Relaxed structures from a DFT study of Cu on Si's site at the 90° Shockley partial in Si (Fd-3m)

They can include metastable forms and reference structures, such as a clean host or a free molecule. Learned potentials proposed many of the starting structures, and made any amorphous part.

The defect in the dipole's cell (CuSi575, charge -1), relaxed in r2SCAN:
576
Lattice="18.8602 -18.9094 0.0129 21.0645 18.9094 -0.0214 0 0 15.3992" pbc="T T T"
Si 19.638 -16.152 0.018
Si 21.816 -15.325 0.027
Si 15.069 -13 0.012
Si 21.707 -12.96 0.038
Si 17.289 -12.205 0.015
Si 23.898 -12.145 0.019
Si 10.558 -9.865 0.019
Si 23.864 -9.801 0.029
Si 12.799 -9.06 0.005
Si 26.131 -6.696 -0.001
Si 8.267 -5.882 0.012
Si 15.104 -5.92 0.028
Si 21.75 -5.897 0.007
Si 28.342 -5.933 0.021
Si 28.387 -3.588 0.03
Si 15.184 -3.548 0.012
Si 21.857 -3.539 0.007
Si 3.683 -2.754 0.021
Si 17.457 -2.771 0.016
Si 24.091 -2.749 0
Si 17.744 -0.416 0.018
Si 1.082 0.397 0.028
Si 19.979 0.4 -0.005
Si 20.259 2.75 0.006
Si 34.015 2.702 0.013
Si 7.33 2.798 0.005
Si 13.741 2.89 0.018
Si 29.332 3.432 0.045
Si 22.509 3.546 0.005
Si 36.223 3.545 0.004
Si 15.951 3.601 0.009
Si 29.362 5.83 0.02
Si 16.011 5.937 0.011
Si 22.617 5.904 0.004
Si 31.608 6.642 -0.002
Si 18.222 6.709 0.004
Si 24.862 6.68 0.007
Si 24.895 9.047 0.004
Si 11.633 9.061 -0.004
Si 18.246 9.055 0.006
Si 13.841 9.821 0.027
Si 20.455 9.849 -0.001
Si 27.132 9.829 0.015
Si 20.424 12.204 -0.004
Si 27.109 12.206 0.002
Si 16.02 12.936 -0.012
Si 22.634 12.996 -0.005
Si 22.539 15.355 -0.007
Si 18.105 16.131 -0.011
Si 3.348 -0.394 0.083
Si 7.628 0.433 0.072
Si 13.826 12.154 0.058
Si 30.6 -2.858 0.156
Si 13.351 0.606 0.266
Si 31.137 -0.614 0.66
Si 11.135 0.616 1.255
Si 33.339 -0.615 1.659
Si 11.73 -3.429 1.807
Si 10.573 2.868 1.761
Si 16.32 -16.151 1.942
Si 18.521 -15.348 1.94
Si 18.411 -12.996 1.94
Si 25 -12.944 1.93
Si 13.894 -12.264 1.937
Si 20.58 -12.109 1.946
Si 13.925 -9.871 1.932
Si 27.162 -9.813 1.915
Si 20.453 -9.731 1.923
Si 29.387 -9.098 1.93
Si 9.44 -9.042 1.945
Si 22.712 -9.027 1.939
Si 29.398 -6.778 1.934
Si 22.842 -6.679 1.932
Si 9.447 -6.637 1.931
Si 25.055 -5.904 1.921
Si 11.703 -5.83 1.872
Si 18.54 -3.578 1.947
Si 25.146 -3.552 1.926
Si 4.837 -3.532 1.95
Si 33.749 -2.904 1.927
Si 14.071 -2.713 1.912
Si 20.778 -2.748 1.931
Si 21.05 -0.397 1.911
Si 27.616 -0.427 1.884
Si 23.322 0.394 1.863
Si 37.708 0.399 1.914
Si 16.967 2.75 1.938
Si 23.622 2.743 1.918
Si 4.06 2.78 1.942
Si 32.73 3.381 1.929
Si 19.192 3.545 1.934
Si 25.916 3.493 1.915
Si 6.214 3.621 1.908
Si 12.708 3.727 1.923
Si 32.719 5.797 1.918
Si 19.295 5.901 1.93
Si 25.989 5.869 1.921
Si 12.728 6.035 1.932
Si 14.944 6.736 1.936
Si 21.52 6.698 1.928
Si 8.323 6.773 1.865
Si 28.273 9.03 1.938
Si 14.949 9.064 1.947
Si 21.555 9.058 1.927
Si 17.149 9.846 1.93
Si 23.781 9.847 1.926
Si 17.118 12.189 1.928
Si 23.759 12.212 1.924
Si 19.31 12.987 1.922
Si 25.983 13.01 1.927
Si 19.213 15.338 1.915
Si 21.398 16.144 1.916
Si 21.081 18.503 1.926
Si 16.191 -9.112 1.978
Si 16.222 -6.728 1.959
Si 18.48 -5.957 1.978
Si 31.591 -6.015 2.021
Si 27.362 -2.784 1.956
Si 7.06 -2.701 1.957
Si 14.533 -0.382 2.011
Si 4.472 0.429 2.003
Si 16.752 0.394 1.964
Si 30.384 2.645 2.03
Si 28.252 6.63 1.96
Si 31.575 -3.691 2.09
Si 6.786 -0.332 2.107
Si 29.812 0.338 2.321
Si 11.234 -0.343 3.463
Si 34.243 0.32 3.678
Si 9.46 3.687 3.695
Si 17.384 -9.964 3.85
Si 26.041 -9.066 3.84
Si 12.801 -9.042 3.846
Si 12.818 -6.64 3.824
Si 10.666 -2.651 3.753
Si 24.104 -2.728 3.849
Si 24.312 -0.383 3.824
Si 36.563 -0.421 3.784
Si 1.102 0.409 3.846
Si 26.525 0.383 3.776
Si 33.971 2.681 3.828
Si 13.683 2.779 3.828
Si 22.524 3.541 3.845
Si 36.19 3.501 3.837
Si 22.628 5.905 3.847
Si 9.436 6.012 3.764
Si 24.876 6.684 3.844
Si 24.913 9.06 3.845
Si 20.415 12.194 3.848
Si 27.152 12.253 3.846
Si 22.623 12.986 3.846
Si 22.521 15.343 3.841
Si 18.108 16.143 3.838
Si 19.641 -16.141 3.869
Si 21.812 -15.299 3.871
Si 15.032 -13.056 3.858
Si 21.686 -12.936 3.865
Si 17.241 -12.281 3.861
Si 23.891 -12.17 3.858
Si 10.564 -9.871 3.863
Si 23.822 -9.825 3.857
Cu 19.473 -9.05 3.866
Si 19.682 -6.778 3.852
Si 26.087 -6.739 3.85
Si 28.304 -6.042 3.854
Si 15.089 -5.894 3.863
Si 8.33 -5.803 3.864
Si 21.8 -5.836 3.857
Si 28.331 -3.734 3.864
Si 34.817 -3.615 3.88
Si 15.146 -3.513 3.869
Si 21.887 -3.501 3.852
Si 8.315 -3.386 3.854
Si 3.656 -2.762 3.864
Si 17.441 -2.763 3.867
Si 3.332 -0.401 3.871
Si 17.731 -0.408 3.921
Si 13.433 0.42 3.902
Si 19.999 0.394 3.872
Si 20.273 2.747 3.855
Si 26.993 2.707 3.876
Si 7.284 2.901 3.858
Si 15.9 3.55 3.857
Si 29.36 5.824 3.915
Si 15.989 5.903 3.859
Si 31.612 6.634 3.854
Si 18.205 6.687 3.853
Si 11.632 6.772 3.852
Si 18.235 9.037 3.851
Si 11.628 9.092 3.859
Si 13.848 9.813 3.878
Si 20.444 9.838 3.852
Si 27.154 9.86 3.854
Si 13.84 12.136 3.91
Si 16.019 12.953 3.862
Si 30.466 -2.873 4.025
Si 29.328 3.425 3.979
Si 7.699 0.61 4.122
Si 29.911 -0.621 4.529
Si 9.904 0.609 5.121
Si 27.698 -0.612 5.522
Si 10.439 2.854 5.626
Si 16.218 -9.096 5.735
Si 18.494 -5.957 5.737
Si 11.72 -3.44 5.737
Si 33.412 -0.439 5.717
Si 37.695 0.391 5.705
Si 8.338 6.753 5.713
Si 21.102 18.51 5.742
Si 16.296 -16.161 5.787
Si 18.504 -15.359 5.797
Si 18.403 -13.005 5.788
Si 24.999 -12.929 5.791
Si 13.939 -12.215 5.783
Si 20.576 -12.123 5.789
Si 13.954 -9.839 5.763
Si 27.17 -9.822 5.753
Si 20.452 -9.749 5.8
Si 29.382 -9.067 5.792
Si 9.438 -9.049 5.787
Si 22.707 -9.047 5.783
Si 16.238 -6.722 5.757
Si 22.824 -6.703 5.783
Si 29.394 -6.745 5.802
Si 9.445 -6.646 5.784
Si 31.599 -6.006 5.844
Si 25.032 -5.939 5.781
Si 11.697 -5.839 5.759
Si 18.555 -3.582 5.772
Si 25.094 -3.603 5.78
Si 4.821 -3.55 5.779
Si 27.303 -2.895 5.77
Si 33.704 -2.801 5.785
Si 7.029 -2.704 5.77
Si 14.032 -2.707 5.814
Si 20.791 -2.747 5.779
Si 21.068 -0.399 5.793
Si 4.313 0.423 5.819
Si 16.594 0.399 5.843
Si 23.307 0.407 5.773
Si 16.954 2.744 5.783
Si 4.064 2.791 5.778
Si 23.601 2.756 5.781
Si 19.188 3.538 5.776
Si 25.876 3.529 5.781
Si 32.856 3.502 5.787
Si 6.223 3.643 5.8
Si 12.654 3.582 5.754
Si 12.696 5.927 5.762
Si 19.293 5.897 5.777
Si 25.974 5.895 5.78
Si 32.784 5.877 5.777
Si 14.909 6.693 5.784
Si 21.522 6.688 5.773
Si 28.23 6.665 5.809
Si 14.932 9.033 5.799
Si 21.555 9.049 5.773
Si 28.264 9.051 5.786
Si 17.141 9.814 5.776
Si 23.782 9.834 5.772
Si 17.121 12.156 5.772
Si 23.754 12.2 5.768
Si 19.306 12.986 5.771
Si 25.976 12.995 5.769
Si 19.217 15.343 5.766
Si 21.405 16.147 5.766
Si 31.578 -3.683 5.898
Si 6.521 -0.367 5.882
Si 14.271 -0.343 5.945
Si 30.634 2.676 5.89
Si 31.23 0.367 6.177
Si 9.812 -0.373 7.307
Si 26.779 0.333 7.539
Si 10.415 -2.682 7.593
Si 24.456 -0.407 7.64
Si 34.517 0.367 7.601
Si 9.457 3.678 7.586
Si 9.429 6.002 7.638
Si 19.638 -16.152 7.719
Si 21.818 -15.328 7.716
Si 15.071 -13 7.715
Si 21.709 -12.965 7.696
Si 17.291 -12.204 7.717
Si 23.899 -12.145 7.708
Si 10.561 -9.865 7.712
Si 17.266 -9.838 7.719
Si 23.869 -9.802 7.693
Si 12.803 -9.06 7.685
Si 26.086 -9.036 7.683
Si 12.839 -6.674 7.666
Si 19.524 -6.69 7.721
Si 26.131 -6.696 7.702
Si 8.267 -5.882 7.707
Si 15.106 -5.92 7.68
Si 21.751 -5.897 7.71
Si 28.343 -5.933 7.724
Si 28.388 -3.587 7.731
Si 34.809 -3.638 7.685
Si 8.19 -3.508 7.696
Si 15.185 -3.549 7.696
Si 21.858 -3.539 7.711
Si 3.683 -2.754 7.719
Si 17.458 -2.771 7.693
Si 24.092 -2.748 7.702
Si 17.745 -0.416 7.708
Si 36.726 -0.415 7.664
Si 1.082 0.396 7.73
Si 19.98 0.401 7.695
Si 20.259 2.75 7.706
Si 27.025 2.694 7.667
Si 34.015 2.702 7.714
Si 7.33 2.798 7.698
Si 13.741 2.89 7.716
Si 29.332 3.432 7.747
Si 22.51 3.546 7.706
Si 36.224 3.545 7.705
Si 15.951 3.601 7.705
Si 29.362 5.83 7.722
Si 16.011 5.937 7.708
Si 22.617 5.904 7.704
Si 31.609 6.642 7.698
Si 11.636 6.738 7.682
Si 18.222 6.709 7.702
Si 24.862 6.68 7.706
Si 24.895 9.047 7.702
Si 11.633 9.061 7.687
Si 18.246 9.055 7.704
Si 13.841 9.821 7.724
Si 20.455 9.849 7.698
Si 27.132 9.83 7.712
Si 20.424 12.204 7.696
Si 27.109 12.206 7.7
Si 16.02 12.937 7.689
Si 22.634 12.996 7.695
Si 22.539 15.355 7.692
Si 18.105 16.131 7.689
Si 19.489 -9.05 7.778
Si 3.348 -0.394 7.778
Si 7.627 0.433 7.769
Si 13.826 12.154 7.757
Si 30.6 -2.857 7.858
Si 13.35 0.606 7.961
Si 31.137 -0.613 8.362
Si 11.134 0.615 8.954
Si 33.341 -0.609 9.362
Si 11.729 -3.428 9.501
Si 10.572 2.867 9.458
Si 16.323 -16.148 9.642
Si 18.524 -15.345 9.644
Si 18.419 -12.989 9.639
Si 25.008 -12.949 9.617
Si 13.895 -12.257 9.637
Si 20.625 -12.194 9.641
Si 13.891 -9.864 9.629
Si 27.177 -9.817 9.602
Si 16.13 -9.068 9.637
Si 29.397 -9.098 9.625
Si 9.437 -9.041 9.638
Si 22.803 -9.037 9.638
Si 29.402 -6.778 9.634
Si 16.175 -6.691 9.638
Si 22.836 -6.687 9.633
Si 9.446 -6.636 9.626
Si 18.419 -5.9 9.638
Si 25.052 -5.907 9.627
Si 11.703 -5.829 9.561
Si 25.144 -3.555 9.628
Si 4.838 -3.531 9.648
Si 18.521 -3.539 9.642
Si 33.75 -2.899 9.628
Si 14.07 -2.713 9.6
Si 20.773 -2.747 9.63
Si 21.048 -0.397 9.614
Si 27.614 -0.428 9.584
Si 23.32 0.393 9.564
Si 37.709 0.401 9.614
Si 23.62 2.742 9.619
Si 4.068 2.768 9.629
Si 16.965 2.752 9.634
Si 32.732 3.384 9.63
Si 19.191 3.547 9.633
Si 25.914 3.492 9.615
Si 6.219 3.616 9.604
Si 12.708 3.726 9.621
Si 32.72 5.799 9.62
Si 19.294 5.902 9.629
Si 25.988 5.869 9.621
Si 12.727 6.034 9.63
Si 14.943 6.734 9.635
Si 21.519 6.699 9.628
Si 8.33 6.77 9.56
Si 28.271 9.03 9.635
Si 14.948 9.062 9.645
Si 21.555 9.058 9.626
Si 17.148 9.844 9.629
Si 23.782 9.847 9.625
Si 17.118 12.187 9.627
Si 23.76 12.212 9.623
Si 19.31 12.986 9.622
Si 25.985 13.011 9.626
Si 19.213 15.336 9.614
Si 21.398 16.142 9.615
Si 21.081 18.5 9.626
Si 20.598 -9.84 9.667
Si 31.595 -6.015 9.722
Si 27.36 -2.785 9.658
Si 7.063 -2.703 9.656
Si 14.533 -0.381 9.706
Si 4.477 0.42 9.698
Si 16.75 0.396 9.656
Si 30.384 2.645 9.731
Si 28.25 6.63 9.659
Si 31.577 -3.69 9.791
Si 6.79 -0.335 9.805
Si 29.81 0.338 10.022
Si 11.235 -0.344 11.163
Si 34.252 0.334 11.378
Si 9.461 3.686 11.395
Si 26.088 -9.068 11.54
Si 12.773 -9.034 11.544
Si 12.799 -6.633 11.523
Si 24.078 -2.757 11.548
Si 10.669 -2.653 11.453
Si 24.296 -0.403 11.524
Si 36.566 -0.42 11.484
Si 1.103 0.404 11.546
Si 26.514 0.371 11.475
Si 33.985 2.701 11.528
Si 13.682 2.776 11.528
Si 22.523 3.543 11.544
Si 36.209 3.53 11.536
Si 22.628 5.906 11.547
Si 9.437 6.011 11.465
Si 24.875 6.685 11.543
Si 24.913 9.061 11.545
Si 20.415 12.194 11.548
Si 27.154 12.254 11.546
Si 22.623 12.986 11.546
Si 22.522 15.342 11.54
Si 18.109 16.143 11.538
Si 19.645 -16.147 11.569
Si 21.83 -15.342 11.571
Si 15.062 -13.013 11.557
Si 21.728 -12.993 11.564
Si 17.285 -12.216 11.56
Si 23.918 -12.189 11.558
Si 10.546 -9.871 11.562
Si 17.259 -9.851 11.557
Si 23.89 -9.845 11.557
Si 19.482 -9.056 11.559
Si 19.523 -6.696 11.555
Si 26.095 -6.74 11.55
Si 28.31 -6.041 11.554
Si 15.062 -5.875 11.562
Si 21.748 -5.901 11.556
Si 8.334 -5.804 11.563
Si 28.334 -3.733 11.563
Si 34.819 -3.614 11.579
Si 15.133 -3.497 11.569
Si 21.851 -3.546 11.552
Si 8.317 -3.387 11.553
Si 3.658 -2.763 11.564
Si 17.424 -2.737 11.565
Si 3.336 -0.401 11.571
Si 17.724 -0.39 11.621
Si 13.435 0.416 11.601
Si 19.996 0.4 11.572
Si 26.985 2.699 11.576
Si 20.271 2.751 11.554
Si 7.286 2.9 11.557
Si 15.9 3.547 11.557
Si 29.355 5.821 11.615
Si 15.988 5.901 11.559
Si 31.607 6.633 11.553
Si 18.204 6.687 11.552
Si 11.633 6.77 11.552
Si 18.234 9.037 11.55
Si 11.63 9.09 11.56
Si 13.85 9.812 11.578
Si 20.444 9.838 11.551
Si 27.154 9.861 11.554
Si 13.843 12.135 11.61
Si 16.02 12.952 11.562
Si 30.467 -2.872 11.725
Si 29.322 3.421 11.679
Si 7.7 0.608 11.822
Si 29.91 -0.62 12.23
Si 9.905 0.608 12.823
Si 27.696 -0.615 13.221
Si 10.439 2.853 13.328
Si 11.719 -3.439 13.441
Si 33.415 -0.434 13.413
Si 37.696 0.393 13.403
Si 8.344 6.751 13.418
Si 21.102 18.508 13.442
Si 16.298 -16.158 13.486
Si 18.506 -15.358 13.491
Si 18.407 -12.999 13.489
Si 25.006 -12.934 13.504
Si 13.938 -12.209 13.482
Si 20.615 -12.205 13.488
Si 20.586 -9.851 13.456
Si 13.911 -9.833 13.467
Si 27.182 -9.825 13.467
Si 16.145 -9.054 13.477
Si 22.791 -9.055 13.478
Si 29.391 -9.067 13.497
Si 9.434 -9.048 13.491
Si 16.188 -6.686 13.477
Si 22.817 -6.709 13.481
Si 29.399 -6.745 13.501
Si 9.444 -6.646 13.488
Si 31.603 -6.005 13.542
Si 18.429 -5.897 13.476
Si 25.029 -5.942 13.475
Si 11.696 -5.837 13.469
Si 25.092 -3.607 13.478
Si 4.822 -3.549 13.48
Si 18.534 -3.542 13.476
Si 27.301 -2.897 13.468
Si 33.705 -2.797 13.483
Si 7.032 -2.706 13.47
Si 14.03 -2.707 13.524
Si 20.785 -2.747 13.479
Si 21.066 -0.398 13.489
Si 4.317 0.416 13.524
Si 16.593 0.401 13.549
Si 23.304 0.406 13.471
Si 16.953 2.746 13.487
Si 4.071 2.783 13.491
Si 23.6 2.755 13.479
Si 19.187 3.54 13.476
Si 25.874 3.529 13.48
Si 32.857 3.505 13.485
Si 6.228 3.639 13.503
Si 12.654 3.58 13.455
Si 12.695 5.926 13.463
Si 19.292 5.899 13.477
Si 25.972 5.895 13.479
Si 32.782 5.879 13.473
Si 14.909 6.691 13.485
Si 21.521 6.689 13.473
Si 28.228 6.665 13.509
Si 14.931 9.031 13.5
Si 21.555 9.05 13.473
Si 28.261 9.051 13.487
Si 17.14 9.813 13.477
Si 23.782 9.835 13.472
Si 17.121 12.154 13.472
Si 23.755 12.2 13.468
Si 19.306 12.985 13.471
Si 25.977 12.995 13.47
Si 19.217 15.342 13.465
Si 21.404 16.145 13.466
Si 31.581 -3.682 13.596
Si 6.525 -0.37 13.583
Si 14.27 -0.343 13.649
Si 30.634 2.677 13.588
Si 31.23 0.368 13.875
Si 9.813 -0.373 15.01
Si 26.779 0.333 15.237
Si 19.482 -9.047 15.345
Si 10.415 -2.682 15.297
Si 24.456 -0.407 15.338
Si 34.517 0.367 15.301
Si 9.457 3.678 15.289
Si 9.429 6.002 15.345
Si 17.26 -9.839 15.4
Si 26.083 -9.035 15.391
Si 12.837 -6.674 15.381
Si 19.522 -6.688 15.398
Si 34.809 -3.639 15.382
Si 8.19 -3.508 15.399
Si 36.726 -0.415 15.361
Si 27.025 2.694 15.366
Si 11.636 6.738 15.384
